A Zn atom (bonded to 4 O at 1.91 to 2.02 Å) in amorphous mixed oxide of indium, gallium and zinc in the atomic proportions 3:1:2 (quenched sample no. 5, free of defects) was studied in LAK on r2SCAN geometries (remark: such values missed their lab check; a learned potential made the glass), where its electric quadrupole interaction constant C_Q(⁶⁷Zn) equals 29.4 MHz.
Within r2SCAN+rVV10, an adatom of Ag on free-standing monolayer 2H-MoS2 is found to have a lowest-energy charge state for a mid-gap Fermi level of 1 e.
The reaction P-O + NH3 → P-NH2 + H-O of one molecule with one P-O bond in amorphous phosphosilicate with a 1:8 phosphorus-to-silicon atom ratio (represented by Si₃₂P₄O₇₄) (local geometry of one site picked for a low-energy final state: 1.58 Å bond from the attacked P (4 O ligands) to the leaving O (bound to 1 P and 1 Si, 147° apart)) was studied in rev-vdW-DF2 on r2SCAN+rVV10 geometries (remark: the same calculation in r2SCAN+rVV10 missed its lab check on reaction energies; the glass is a bond-switching model), where its energy of the product minus that of the free molecule plus the empty glass equals -0.40 eV.
An O atom (neighbours Ga at 1.87 Å (which has 4 O), Ga at 1.91 Å (4 O), Ga at 1.93 Å (4 O); 1.81 Å from the defect) at an O vacancy (charge +2; the missing O was bonded to 2 Ga and 2 Zn; nearest metals Ga at 2.2 Å, Ga at 2.4 Å, Zn at 2.5 Å, Zn at 2.7 Å and Ga at 3.0 Å) in a-GaZnO (Ga:Zn = 5:1) was studied in HSE06 ΔSCF on r2SCAN geometries (remark: not checked against measurements; a learned potential made the glass; includes a lasting rearrangement of the glass; without the cell's charged background, about 0.2 eV higher per unit of positive charge), where its O 1s binding energy relative to the average for oxygen in the defect-free film equals 1.72 eV.
cyclo[CH(SiH₃)CHCHCHCH]/C54-TiSi₂(111), Si-terminated was studied in rev-vdW-DF2 (remark: this method missed its lab check on binding energies; some starts fell apart, so it may be short-lived), where its G_ads (harmonic), 10 Pa, 200 °C equals 0.62 eV, its G_ads (harmonic), 10 Pa, 300 °C equals 0.88 eV and its G_ads (harmonic), 10 Pa, 400 °C equals 1.13 eV.
Within r2SCAN+rVV10, the reaction HfCp(NMe2)3 → Hf(C5H5)(NMe2)2* + NMe2* (HfCp(NMe2)3 = (cyclopentadienyl)tris(dimethylamido)hafnium) at a full inhibitor layer of CF3COOH (bound by CF3COOH → C2O2F3* + ½ H2; 6.3 per nm²), less one molecule per cell, on clean Ru(0001) (surface cell area 1.57 nm²) (remark: an unconfirmed saddle; the inhibitors move aside, over an unknown barrier) is found to have a Bader net atomic charge of the reacting Ru at the saddle point of 0.02 e, a Bader net atomic charge of the reacting Hf at the saddle point of 2.31 e and a Bader net atomic charge of the reacting N at the saddle point of -1.15 e.
the reaction CH3C(O)2CHC(CH2)O* → CH3C(O)2CC(CH2)O* + H* on Mo(111) was studied in rev-vdW-DF2 (remark: not checked against measurements), where its ΔE of reaction with adsorbates at infinite separation equals -0.09 eV.
A Ru atom (in a molecule with no bond to the surface; bonded to 10 C) of intact adsorbed (2,4-dimethylpentadienyl)(ethylcyclopentadienyl)ruthenium on α-cristobalite SiO2(101) with 4.9 single silanols per nm² (coverage 0.61 per nm²) was studied in r2SCAN on r2SCAN+rVV10 geometries, where its net Bader charge of the ruthenium atom in the ground state equals 0.61 e, its final-state partial charge on Ru from Bader analysis, including the charge of the core hole equals 0.34 e and its change in adsorbate Bader electron population from the ground state to the core-hole state (overestimates electron transfer) equals 0.07.
Within RPBE//r2SCAN+rVV10, the reaction N-H* + N-AlEt2* → (N)2AlEt* + C2H6 (later ligand exchange; following N-H* + AlEt3 → N-AlEt2* + C2H6; the grafted Al is bonded to one N and one NH2 of the surface) on AlN(101̄0), outermost Al atoms each bonded to one NH₂, outermost N atoms each bonded to one H (0.93 nm² supercell) (remark: not checked against measurements) is found to have an overall reaction energy, products separated of -0.23 eV, an energy change of reaction to the separated products at the most favorable site identified of -0.74 eV, a surface reaction energy excluding product desorption of 0.05 eV and an energy needed to release the adsorbed product into the gas phase of -0.28 eV.
Within r2SCAN+rVV10//rev-vdW-DF2, the surface reaction CH₂CHCH₂* → CH₂CHCH* + H* on the Si-terminated IrSi(011) surface (axes b < a < c) (remark: the same calculation in rev-vdW-DF2 missed its lab check) is found to have a forward activation barrier from the adsorbed reactant of 1.17 eV.
Within DD-r2SCAN, a N_O center in m-HfO₂ (O site with Hf coordination number 3 and average bond distance 2.08 Å, supercell moment 1 μB for charge +4, 0 μB for charge +3, metastable atomic arrangement for charge +3) (remark: it has rearranged away from the named sites; one charge is never the lowest (negative U)) is found to have a mass-weighted lattice relaxation ΔQ between the +4 and +3 charge states of 3.46 amu^½ Å and a maximum atomic displacement between charge states +4 and +3 of 0.32 Å.
Within HSE06, a Ca_Zr center in baddeleyite (ZrO₂) (net magnetization 0 μB (q = 0), 1 μB (q = -1)) (remark: one charge is never the lowest (negative U); such values missed their lab check) is found to have a relaxation energy in charge state -1, from the equilibrium geometry of charge state 0 of 3.76 eV.
Within r2SCAN+rVV10, monoclinic (P21/c) ZrO2 with Al on 3.12% of the cation sites and Ta on 3.12% of the cation sites (stress-free, one quasi-random Zr30AlTaO64 cell) (remark: not checked against measurements) is found to have a VRH bulk modulus of 175 GPa and a Hill-averaged shear modulus of 90 GPa.
Within HSE06 on r2SCAN+rVV10 geometries, wurtzite GaN with a Sc cation site fraction of 41.7% and every dopant column along c fully occupied (Ga₂₈Sc₂₀N₄₈ cell at zero stress, most favorable ferroelectric switching path found without constraints in 48 formula units) (remark: not checked against measurements) is found to have a barrier height for polarization switching of 79.4 meV per formula unit.
the reaction Al(CH3)ClI* → Al(CH3)I* + Cl* on Al-terminated Al3Ta(110) was studied in rev-vdW-DF2 (remark: this method puts whole depositions too far uphill), where its ΔE of reaction with adsorbates at infinite separation equals 0.43 eV.
Within ωB97X-D3(BJ), gaseous Cu(dmap)2 (name: bis(1-dimethylamino-2-propoxo)copper) is found to have a q_Hirshfeld(Cu) of 0.57 e, a Hirshfeld charge on each 1-dimethylamino-2-propoxo ligand of -0.29 e, an unpaired spin population on copper from Hirshfeld analysis of 0.66 and a Hirshfeld spin population on each 1-dimethylamino-2-propoxo ligand of 0.17.
O-deficient, Gd-doped monoclinic Hf₀.₅Zr₀.₅O₂ (P21/c), 12.5% of cation sites holding Gd and 3.12% of O sites empty for charge neutrality (in-plane cell vectors of the polar phase's (001) plane scaled by +2% biaxial strain, own orientation of lowest energy, one special quasi-random Hf₁₄Zr₁₄Gd₄O₆₂ cell) was studied in r2SCAN+rVV10 (remark: not checked against measurements), where its shortest cell edge in the pseudocubic setting equals 5.174 Å, its middle pseudocubic lattice parameter equals 5.189 Å and its max(a_pc, b_pc, c_pc) equals 5.373 Å.
Within r2SCAN on PBEsol geometries, randomly placed Pd atoms on Al sites in Pd2Al3 (P-3m1) (6.0 per 100 lattice sites, or 10% of the Al sites) is found to have a density of states at the Fermi level of 0.30 states/(eV atom).
The reaction Si-H* + SiH4 → Si-SiH3* + H2 on H-terminated Si₀.₅Ge₀.₅(100)-(2×1) (one H per dimer atom) (1.22 nm² supercell, gas pressure 10 Pa) was studied in transition-state theory on rev-vdW-DF2//r2SCAN+rVV10 (remark: this method missed its lab check on sticking probabilities; one random arrangement of the alloy; other bonds change too; with estimated vibrations), where its log10 of the net turnover frequency in s⁻¹ at 150 °C, neglecting competing reactions equals -20.2, its log10 of the net turnover frequency in s⁻¹ at 250 °C, neglecting competing reactions equals -15.9, its log10 of the net turnover frequency in s⁻¹ at 350 °C, neglecting competing reactions equals -12.9 and its log10 of the net turnover frequency in s⁻¹ at 450 °C, neglecting competing reactions equals -10.7.
oxygen interstitial (O_i) in low-density amorphous InGaZnO₄, density 4.75 g/cc (peroxide-type site, coordination in charge state 0: O_a (Ga 1.89 Å, In 2.15 Å), O_b (Zn 2.05 Å, In 2.22 Å)) was studied in DD-PBE0 (remark: a learned potential made the glass; not checked against measurements, and a related check on crystals missed; one site in one model; includes a lasting rearrangement of the glass), where its (0/2−) level's depth below the conduction band minimum equals 1.85 eV and its (0/2−) level relative to the valence band maximum equals 2.29 eV.
Within r²SCAN, H interstitial near the amorphous Al₂O₃/amorphous InGaZn₄O₇ interface (2.1 Å into the amorphous InGaZn4O7 from interface 2, bonded to 1 O at charge +1, bonded to 1 O at charge -1, Fermi level at the VBM of amorphous InGaZn4O7, against H2 molecules) (remark: one site in one model; not checked against measurements) is found to have a defect formation energy in charge state +1 of -1.64 eV.
The removal of one surface atom as SiF4(g) on Si(110) with one H on every top Si atom after H→F exchange of 9.6 per nm² (1.25 nm² supercell) was studied in rev-vdW-DF2//r2SCAN+rVV10 (remark: not checked against measurements; an upper bound), where its lowest-energy removal cost among the sites examined, any ligands taken off the surface equals 2.65 eV.
the gas-phase reaction BiH2(OiPr) → BiH3 + Me2CO was studied in transition-state theory on r2SCAN-D4//PBE0-D3(BJ) (remark: not checked against measurements), where its log10[k∞(200 °C)/s⁻¹] equals -7.1, its log10[k∞(300 °C)/s⁻¹] equals -3.5 and its log10[k∞(400 °C)/s⁻¹] equals -1.0.
A Zr_Si center in β-Si₃N₄ (neutral charge state) was studied in r²SCAN, where its nearest-neighbor Zr–N distance (3 N atoms) equals 2.00 Å, its longitudinal force constant Φ_L(Zr–N) for the 3 N atoms nearest to Zr equals 18.1 eV/Å², its distance between Zr and its 4th closest N neighbour equals 2.02 Å and its spring constant along the line from zirconium to the 4th closest nitrogen atom equals 16.1 eV/Å².
Within LAK on r2SCAN geometries, an In atom (neighbours O at 2.09, 2.13 and 2.15 Å; H at 2.02 Å; nearest metal Zn at 2.96 Å; 1.73 Å from the defect) with the most spin in its sphere at an O vacancy holding one H (charge 0; as H on metal; the missing O was bonded to 3 In; nearest metals In at 1.7 Å, Zn at 2.4 Å, In at 2.5 Å, Zn at 2.5 Å and Zn at 3.2 Å) in a-InZnO (In:Zn = 2:1) (remark: a learned potential made the glass; the structure isn't a minimum in HSE06; it may ionize in a larger cell; this form is never the stable one in HSE06) is found to have a s-orbital spin population in the atom's PAW sphere of 0.115 electrons, a p contribution to the atom's net spin in its projector augmented-wave (PAW) sphere of 0.113 electrons and a local d spin magnetization in the PAW sphere of 0.000 electrons.
Within HSE06, a Si atom (bonded to 4 N at 1.65 to 1.77 Å; 3.1 Å from the defect's centre; 2.8 Å into the amorphous Si3N4 from the interface at the metal face (0001) of Al0.25Ga0.75N) at interstitial H (charge +1; 1.5 Å into the amorphous Si3N4 from the interface at the metal face (0001) of Al0.25Ga0.75N) in a stack of Si₃N₄/Al₀.₂₅Ga₀.₇₅N (polar faces) (remark: one small model of the interface) is found to have a ground-state Si partial charge from intrinsic atomic orbitals of 1.45 e.
the aqueous cleavage of the Si-O bond of Si-OH at a corner of the cage Si4O6, whose other corners bear H (a cluster model of SiO2) by H3PO4 (1 M etchant, 3 more waters treated explicitly, associative channel) was studied in LC-ωPBE-D3(BJ)/SMD//B3LYP-D4 (remark: this method missed its lab check), where its ΔG‡(25 °C, largest rise from reactants or any earlier minimum) equals 53.5 kJ/mol and its base-10 logarithm of the per-bond Eyring rate in s⁻¹ at 25 °C and an etchant concentration of 1 mol L⁻¹ equals 3.4.
Within PBEsol, Gd-doped wurtzite AlN with Gd on 16.7% of cation sites ((0001) film, -2% epitaxial strain, one Al₄₀Gd₈N₄₈ SQS supercell, single-domain state) (remark: not checked against measurements) is found to have a piezoelectric constant e33 of 1.27 C/m2, a piezoelectric constant e31 of -0.77 C/m2, a piezoelectric constant e15 of -0.58 C/m2 and an effective e31 of a clamped film of -1.25 C/m2.
A Tiᵢ center in cubic GaSb was studied in r2SCAN+rVV10 with HSE06 band edges (remark: an unsure finite-size correction; a lower state may be missing; spin-orbit coupling matters here, and is left out; less sure for a partly filled d or f shell; a charge may not be stable), where its (2+/1+) level relative to the valence band maximum equals 0.11 eV and its (2+/1+) level's depth below the conduction band minimum equals 0.77 eV.
Within a collision-limit estimate on r2SCAN-D4//PBE0-D3(BJ) with Lindemann falloff, the gas-phase reaction Ir(acac)3 → Ir(acac)2 + acac (acac: acetylacetonate) (remark: not checked against measurements) is found to have a log10 of the upper-bound rate coefficient in s⁻¹ (300 °C, 100 Pa N₂ buffer gas) of -6.4.
Within PBEsol + defect scattering theory, a P_Si center in TiSi (titanium silicide) (Pnma, orthorhombic) (remark: not checked against measurements; only the initial slope, as a whole at.% may add far less; may not be converged with the cell's size) is found to have an average residual resistivity per at.% over crystal directions, dilute limit of 3.98 μΩ cm per at.%.
Within HISS, an O₂_i molecule in a-In-Ga-Zn-O at an In:Ga:Zn atomic ratio of 1:3:2 (site beside a cavity, triplet O₂ when q = 0, no metal–O bond at either end, n-type limit with E_F at the CBM, vs. O₂ gas) (remark: a learned potential made the glass; not checked against measurements, and a related check on crystals missed; without dispersion; one site in one model) is found to have a formation energy in charge state 0 of 0.74 eV, a formation energy in charge state -1 of -0.33 eV and a formation energy in charge state -2 of -1.19 eV.